First-principles data

Within r2SCAN+D3(BJ), a freestanding sheet of β-gallium telluride (1L) is found to have a cleavage energy E_cl of 0.2 J/m².
A sheet of TaPtS3Se (space group Pm) (1 layer) was studied in PBE+D3(BJ), where its cleavage energy E_cl equals 0.5 J/m².
A freestanding sheet of hexagonal InGaS2 (space group P63mc) (2-layer-thick film) was studied in r2SCAN+D4, where its cleavage energy E_cl equals 0.2 J/m².
Within PBE+D3(BJ), a freestanding sheet of rhombohedral NbSSe (space group R3m) (3-layer-thick film) is found to have a cleavage energy E_cl of 0.6 J/m².